Ti2N (P-3m1), +3.6% shear strain between [11-20] and [1-100] by r²SCAN+rVV10 => density of states within about 0.2 eV of the Fermi level 0.920 states/eV per atom, mean Fermi velocity 2.397 10⁵ m/s, energy relative to the unstrained cell 7.871 meV/atom, shear stress 5.795 GPa
Hf5ZrC2 (C2/m) by MACE-MPA-0 (machine-learned potential) => volume 18 Å³/atom
Sc4BS3 (Cmmm) by TM => energy of formation -1.7 eV/atom
Ca8N4Se (F-43m) by r²SCAN+D3(BJ)-ATM => mean electron mass 1.26 m_e
TaNi (P4/nmm) by PBEsol => density of states within about 0.2 eV of the Fermi level 0.542 states/eV per atom, mean Fermi velocity 4.344 10⁵ m/s, shear modulus (Hill average) 86.96 GPa, Young's modulus (Hill average) 231.7 GPa, elastic constant C11 298.0 GPa, elastic constant C12 205.6 GPa
Ga2GeTe (I-42d), +2% biaxial strain in the (001) plane by CAM-B3LYP => volume 27 Å³/atom
SrHfCu4Al2 (P-6m2) by PBEsol => lowest optical phonon at the zone centre (negative if imaginary) 77.48 cm⁻¹, resistivity from phonons at 300 K (in the basal plane) 18.62 μΩ cm, resistivity from phonons at 300 K (along c) 105.6 μΩ cm, electron-phonon coupling constant λ 0.326, electrons' mean free path at 300 K 6.871 nm
InB2AlN4 (I-4) by MACE-MPA-0+D3(BJ) (machine-learned potential) => elastic constant C44 159.7 GPa, Poisson's ratio (Hill average) 0.274, Vickers hardness (empirical estimate) 17.38 GPa, longitudinal speed of sound in a polycrystal 8.396 km/s, transverse speed of sound in a polycrystal 4.686 km/s, elastic Debye temperature 755.5 K
Al2CoRh3Ni2 (Fmmm) by N12 (remark: doubtful: the cell and its end members may not have kept one structure) => energy of mixing from AlCo2Ni and AlRh2Ni in the P4/mmm structure 17.57 meV/atom
breithauptite (NiSb) (P63/mmc) by BEEF-vdW (remark: without LO-TO splitting) => top optical phonon 243 cm-1
MoN2 (P63/mmc) by RS-DDH => calculated band gap 1.4 eV
LiHfPdAl (F-43m) by PBEsol => energy of formation -0.6 eV/atom